Computed values

The band of the Si-O stretch of OH bonded to Hf and Si (one mode per cell) at the reacting site after the step O-HfBr3* + NH3 → O-HfBr2(NH2)* + HBr (earlier: HfBr4 binds at O-H and loses Br as HBr) on (101) surface of α-cristobalite SiO<sub>2</sub> with 4.9 Q³ silanols/nm² (1.6 nm² cell) was studied in rev-vdW-DF2 (remark: the product may have lower forms), where its average bond length for the stretching mode equals 1.685 Å.
Within HSE06, the complex formed by Ta substituting for Hf and Si substituting for Hf in monoclinic HfO<sub>2</sub> in P2<sub>1</sub>/c, No. 14 (charge 0, spin 1/2, about C1 symmetry, nucleus: Ta with 7 O at 1.97 to 2.24 Å, part of the defect, 4.0 Å from the atom with the most spin) (remark: transition-metal guests' couplings missed their lab check; the isotropic part lacks core polarization; in a test radical the isotropic part was over 25% off the all-electron value) is found to have a tantalum-181 axial hyperfine constant (A∥ − a)/2 of 1.18 MHz.